DFT results

Ca$_2$Ge$_4$IrRh (Amm2) was studied in DFT-r2SCAN, where its unit-cell parameter a equals 6.888 Å, its cell length b equals 4.115 Å and its lattice constant c equals 10.72 Å.

La$_3$Sb$_4$Y (Cmmm) was studied in DFT-r2SCAN, where its unit-cell parameter a equals 9.154 Å, its cell length b equals 12.95 Å and its lattice constant c equals 4.584 Å.

Br substituting for O (site 3 of 4) in La3AlO6 (Cmc21) (1 in 24) was studied in DFT-HSE06, where its unit-cell parameter a equals 9.462 Å, its cell length b equals 11.89 Å, its lattice constant c equals 5.675 Å, its mean dopant–nearest-neighbour distance equals 2.606 Å and its relative change in volume per atom equals 3.123 %.

Fe substituting for Rh (next to 7 Mg, 6 Rh and 1 V) in Mg$_3$Rh$_4$V (R$\bar{3}$m) (1 of 16 replaced) was studied in DFT-r2SCAN, where its unit-cell parameter a equals 4.341 Å, its lattice constant c equals 20.96 Å, its average of the 14 shortest interatomic distances from the doping site equals 2.843 Å and its relative change in volume per atom equals -0.300 %.

Within DFT-r2SCAN, Br substituting for Cl (5-fold site) in Cl$_3$CuFr (C2/c) (1 of 18 replaced) is found to have a unit-cell parameter a of 7.443 Å, a cell length b of 12.59 Å, a lattice constant c of 6.205 Å, a mean dopant–nearest-neighbour distance of 2.461 Å and a relative change in volume per atom of 0.966 %.

ZnAg2SiS4 (Fmm2) was studied in DFT-HSE06 (remark: doubtful: a label or description may not fit the structure that was computed), where its unit-cell parameter a equals 7.478 Å and its cell length b equals 7.480 Å.

Within DFT-r2SCAN, Pd2CuSn4 (C2/m) (remark: doubtful: the k-mesh, or the interpolation on it, may be too coarse) is found to have a unit-cell parameter a of 7.434 Å and a cell length b of 4.308 Å.

Ga substituting for Sn in AuPdSn$_4$ (P4/mmm) (1 of 16 replaced) was studied in DFT-r2SCAN, where its unit-cell parameter a equals 4.626 Å, its lattice constant c equals 6.625 Å, its average of the 10 shortest interatomic distances from the doping site equals 3.051 Å and its relative change in volume per atom equals -1.492 %.

Within DFT-r2SCAN, P substituting for Se in SSeTeZn$_3$ (Imm2) (1 of 5 replaced) is found to have a unit-cell parameter a of 4.055 Å, a cell length b of 3.971 Å, a lattice constant c of 17.31 Å, an average of the 4 shortest interatomic distances from the doping site of 2.294 Å and a relative change in volume per atom of -0.974 %.

N substituting for Se in AlGa$_3$SeTe$_5$ (Cm) (1 of 5 replaced) was studied in DFT-r2SCAN, where its unit-cell parameter a equals 13.78 Å, its cell length b equals 4.129 Å, its lattice constant c equals 12.17 Å, its average of the 2 shortest interatomic distances from the doping site equals 1.794 Å and its relative change in volume per atom equals -1.065 %.

Zn substituting for In in Hf$_6$In$_2$Ru (P$\bar{6}$2m) (1 of 6 replaced) was studied in DFT-r2SCAN, where its unit-cell parameter a equals 8.063 Å, its lattice constant c equals 3.347 Å, its average of the 11 shortest interatomic distances from the doping site equals 3.032 Å and its relative change in volume per atom equals -1.305 %.

Ba$_3$O$_5$Pb (P$\bar{4}$3m) was studied in DFT-HSE06, where its unit-cell parameter a equals 5.757 Å, its ρ$_{calc}$ equals 6.084 g/cc, its ⟨d$_{NN}$⟩ equals 2.348 Å and its Ba–neighbour distance averaged over the 6 closest atoms equals 2.743 Å.

hexagonal close-packed aluminum was studied in DFT-r2SCAN, where its unit-cell parameter a equals 2.821 Å and its lattice constant c equals 4.635 Å.

Cl substituting for P (next to 4 Hf and 2 Sc) in Hf$_5$P$_8$Sc$_3$ (R$\bar{3}$m) (with 6.25% chlorine) was studied in DFT-r2SCAN, where its unit-cell parameter a equals 7.438 Å, its lattice constant c equals 18.27 Å, its average of the 6 shortest interatomic distances from the doping site equals 2.838 Å and its relative change in volume per atom equals 0.693 %.

Within DFT-PBEsol, Rh3Co4Ti (Pmm2) is found to have a unit-cell parameter a of 2.664 Å, a cell length b of 4.148 Å, a lattice constant c of 8.823 Å, a ρ$_{calc}$ of 10.09 g/cc, a ⟨d$_{NN}$⟩ of 2.519 Å and a Co–neighbour distance averaged over the 12 closest atoms of 2.570 Å.

SrCuIn3 (I4mm) was studied in DFT-r2SCAN (remark: doubtful: the k-mesh, or the interpolation on it, may be too coarse), where its unit-cell parameter a equals 4.564 Å and its lattice constant c equals 11.93 Å.